Computed values

Calculations on hexagonal Ge$_3$Mo$_2$Zr$_3$ (#193) with DFT-r2SCAN yield a density of 8.00 g/cm³, an energy relative to competing phases of 73 meV per atom, a cohesive energy per atom of 5.64 eV/atom and a total DOS at the Fermi energy of 0.45 per eV per atom. With DFT-r2SCAN, we obtain for cubic Ba$_3$KO$_{12}$Ta$_4$ (#229) a density of 8.42 g/cm³, an energy relative to competing phases of 13 meV per atom, a cohesive energy per atom of 6.73 eV/atom and a total DOS at the Fermi energy of 0.20 per eV per atom. Calculations on triclinic InO$_8$TaZr$_2$ (#2) with DFT-r2SCAN yield a density of 7.56 g/cm³ and a cohesive energy per atom of 6.84 eV/atom. Calculations on B2 SbY with r2SCAN+rVV10 yield a density of 6.45 g/cm³, an energy relative to competing phases of 438 meV per atom, a cohesive energy per atom of 4.54 eV/atom and a total DOS at the Fermi energy of 0.52 per eV per atom. In the lab, SbY (Fm-3m) shows a cohesive energy of 911 kJ/mol, or 4.72 eV per atom (heats of formation). In the lab, SbY (cubic, Fm-3m) shows a density of 5.97 g/cm³. With r2SCAN+rVV10, we obtain for CsGaS$_2$-mC16 a density of 3.67 g/cm³, an energy relative to competing phases of 26 meV per atom and a cohesive energy per atom of 3.75 eV/atom. With DFT-r2SCAN, we obtain for cubic N$_2$ScTi (#227) a density of 4.87 g/cm³, an energy relative to competing phases of -2 meV per atom, a cohesive energy per atom of 6.64 eV/atom and a total DOS at the Fermi energy of 0.30 per eV per atom. Calculations on trigonal K$_2$O$_8$RbTbV$_2$ (#164) with r2SCAN+rVV10 yield a density of 3.99 g/cm³ and an energy relative to competing phases of 2 meV per atom. Calculations on orthorhombic As$_2$Cr$_2$Fe$_2$O$_9$ (#55) with r2SCAN+U yield a density of 4.54 g/cm³ and an energy relative to competing phases of 1 meV per atom. Calculations on monoclinic HfO$_{16}$Po$_7$ (#15) with DFT-r2SCAN yield a density of 8.98 g/cm³, an energy relative to competing phases of 24 meV per atom and a cohesive energy per atom of 4.20 eV/atom. Calculations on trigonal N$_7$Si$_2$Ti$_4$ (#164) with DFT-r2SCAN yield a density of 4.42 g/cm³, an energy relative to competing phases of 61 meV per atom, a cohesive energy per atom of 6.35 eV/atom and a total DOS at the Fermi energy of 0.25 per eV per atom. With DFT-r2SCAN, we obtain for orthorhombic TaW (#65) a density of 18.01 g/cm³, an energy relative to competing phases of -6 meV per atom, a cohesive energy per atom of 8.07 eV/atom and a total DOS at the Fermi energy of 0.67 per eV per atom. With r2SCAN+rVV10, we obtain for triclinic B$_5$F$_6$N$_5$NaP (#1) a density of 2.32 g/cm³ and a cohesive energy per atom of 5.71 eV/atom. With DFT-r2SCAN, we obtain for delafossite AlAuO$_2$ (#166) a density of 9.55 g/cm³ and a cohesive energy per atom of 5.26 eV/atom. With r2SCAN+rVV10, we obtain for trigonal K$_7$Sr$_2$Te$_3$ (#164) a density of 2.01 g/cm³, an energy relative to competing phases of 95 meV per atom and a cohesive energy per atom of 2.37 eV/atom. Calculations on cubic Co$_3$FeLu$_2$ (#212) with DFT-r2SCAN yield a density of 10.77 g/cm³, an energy relative to competing phases of 16 meV per atom, a cohesive energy per atom of 4.78 eV/atom and a total DOS at the Fermi energy of 0.95 per eV per atom. With revTPSS, we obtain for rhombohedral AgAl$_4$Ga (#166) a density of 4.82 g/cm³ and a total DOS at the Fermi energy of 0.38 per eV per atom.